DFT results

compound & symmetry & method & birefringence & refractive index \\
\hline
LiClO$_2$ (lithium chlorite) & P4$_2$/ncm & r2SCAN, of the electrons alone & 0.049 & 1.606 \\
Hg$_2$SCN & Cm & r2SCAN, of the electrons alone & 1.988 & 2.999 \\